{"formula": "IrLi5O4", "sg": "C2/m", "xc": "MACE-MPA-0 (machine-learned potential)", "E_form [eV/atom]": -1.67}
{"formula": "W4TiTa", "sg": "C2/m", "xc": "RPA@r²SCAN", "E_form [eV/atom]": -0.05}
{"formula": "In5Pd4Mn", "sg": "P4/mmm", "xc": "r2SCAN", "remark": "doubtful: it includes the strain energy of another functional's geometry", "E_form [eV/atom]": -0.44}
{"formula": "Al4In2N3Sb3", "sg": "P3m1", "xc": "HSE06", "remark": "doubtful: it includes the strain energy of another functional's geometry", "E_form [eV/atom]": -0.23}
{"formula": "RbCs3I4", "sg": "Im-3m", "xc": "PBEsol", "E_form [eV/atom]": -1.68}
{"formula": "AgPtK5O2", "sg": "P4/mmm", "xc": "GAM", "E_form [eV/atom]": -0.58}
{"formula": "BiAgSr2", "sg": "P4/mmm", "case": "started as P4/mmm (form 1)", "xc": "PET-OMAD-S (machine-learned potential)", "E_form [eV/atom]": -0.53}
{"formula": "NbAlPb2O6", "sg": "Fm-3m", "xc": "SevenNet-l3i5 (machine-learned potential)", "E_form [eV/atom]": -2.09}
{"formula": "TiTaNiAl5", "sg": "P4/mmm", "xc": "vdW-DF", "remark": "doubtful: it includes the strain energy of another functional's geometry", "E_form [eV/atom]": -0.25}
{"formula": "Cd2Mg2S3Se", "sg": "Cmm2", "xc": "HSE06", "E_form [eV/atom]": -1.12}
{"formula": "CaPdIn4", "sg": "Cmcm", "xc": "r2SCAN", "E_form [eV/atom]": -0.53}
{"formula": "MnPt4Ni3", "sg": "I4/mmm", "xc": "RPA@PBEsol", "remark": "doubtful: it includes the strain energy of another functional's geometry", "E_form [eV/atom]": -0.23}
{"formula": "Mn3Fe2Co", "sg": "Cm", "xc": "MACE-MPA-0 (machine-learned potential)", "E_form [eV/atom]": 0.04}
{"formula": "C3H6WN2O6", "sg": "P21/m", "xc": "MS1", "remark": "doubtful: it includes the strain energy of another functional's geometry", "E_form [eV/atom]": -0.57}
{"formula": "Rb2GeBr3Cl2I", "sg": "P1", "xc": "PET-MAD-S 1.6 (machine-learned potential)", "E_form [eV/atom]": -1.40}
{"formula": "Mo2HfSe2Te4", "sg": "P3m1", "xc": "SCAN", "remark": "doubtful: it includes the strain energy of another functional's geometry", "E_form [eV/atom]": -0.60}